KMg₄SbBi₂ (P4/mmm, No. 123), +2.4% uniaxial strain along [001], other dimensions held
functional: HSE
calculated Eg: 1.27 eV